DFT results

| compound | case | theory | remark | result |
|---|---|---|---|---|
| gaseous ZnMeBr | name: bromo(methyl)zinc | r2SCAN-D4//ωB97X-D3(BJ) | this method's mean absolute error is over its lab check's limit | vertical ionization energy 10.18 eV |
| gaseous Rh(acac) | name: (acetylacetonato)rhodium | r2SCAN-D4//ωB97X-D3(BJ) | not checked against measurements; a ground state's spin is unsure | vertical ionization energy 6.82 eV; adiabatic ionization potential 6.71 eV; vertical EA 0.71 eV; adiabatic electron affinity (EA_a) 0.76 eV; VDE (anion) 0.92 eV |
| gaseous MoOCl(NEtMe) | name: chloro(ethylmethylamido)oxomolybdenum | PBE0-D3(BJ)//ωB97X-D3(BJ) | not checked against measurements; a ground state's spin is unsure | vertical ionization energy 7.70 eV; adiabatic ionization potential 7.30 eV; vertical EA 1.02 eV; adiabatic electron affinity (EA_a) 1.18 eV |
| gaseous Ta(OMe)3 | name: trimethoxotantalum | B2GP-PLYP-D3(BJ)//ωB97X-D3(BJ) | not checked against measurements | vertical ionization energy 5.75 eV; adiabatic ionization potential 5.66 eV |